With DFT (r2SCAN), we obtain for ordered Sc0.25Al0.75N in No. 31 an ε_∞ (r2SCAN) of 4.81.